Calculated properties

Ca$_2$LaPt$_2$PdGa$_3$ (Amm2) was studied in GGA-PBEsol (remark: without LO-TO splitting), where its highest optical phonon frequency at Γ equals 228 1/cm.